Calculated properties

- Na4Au2SbAs (Amm2): DFT (PBEsol) (remark: doubtful) mean electron mass 0.13 electron masses
- Zr<sub>3</sub>NbSi<sub>2</sub>Ge<sub>2</sub> (Pm): DFT (PBE) mean distance from the Nb site to its 7 nearest neighbours 2.761 Å
- rock-salt LaS (Fm-3m): DFT (PBEsol) density of states within about 0.4 eV of the Fermi level 0.528 states/eV per atom, highest zone-centre vibration of the computed cell 268.5 cm⁻¹
- GeBiSb<sub>3</sub>Te<sub>7</sub> (P3m1), +1.5% biaxial (0001) strain at constant perpendicular cell length: rev-vdW-DF2 energy relative to the unstrained cell 4.083 meV/atom, mean in-plane stress, positive in tension 1.338 GPa